Calculated properties

## atomic Cl adsorbed on Si-terminated CoSi2(111) precovered with 0.7 iPr-dad per nm², 1.49 nm² cell, iPr-dad: 1,4-diisopropyl-1,4-diazabutadiene
rev-vdW-DF2 results
shortest Cl-Si distance (adsorbate Cl, surface Si): 2.13 Å

## Cl adsorbed at the Si termination of PtSi(011) (b < a < c axis convention) in the presence of 4.4 pre-adsorbed PF$_{3}$ per nm², surface cell area 1.58 nm²
rev-vdW-DF2 results
remark: the layer has a lower arrangement that the search missed; the search may have missed a lower arrangement of the layer
shortest Cl-Si distance (adsorbate Cl, surface Si): 2.12 Å